MACE-MPA-0+D3(BJ) (machine-learned potential) run on rhombohedral BeCd3TeSe3 in R3m finished: G_VRH = 16.30 GPa, isotropic Young's modulus in the Voigt–Reuss–Hill (VRH) scheme = 44.23 GPa, highest Γ-point phonon frequency of the simulation cell = 449.8 cm⁻¹, mixing energy relative to BeCd3Se4 and BeCd3Te4 in the P-43m structure = 16.58 meV atom⁻¹, Hill-averaged Poisson ratio = 0.357, longitudinal sound speed in the polycrystalline material = 3.630 km s⁻¹
PET-OMAD-S (machine-learned potential) run on cubic MgYCu2 in Fm-3m finished: G_VRH = 25.12 GPa, isotropic Young's modulus in the Voigt–Reuss–Hill (VRH) scheme = 67.63 GPa, elastic stiffness coefficient c11 = 102.0 GPa, elastic stiffness coefficient c12 = 58.86 GPa, elastic stiffness coefficient c44 = 27.83 GPa, Hill-averaged Poisson ratio = 0.346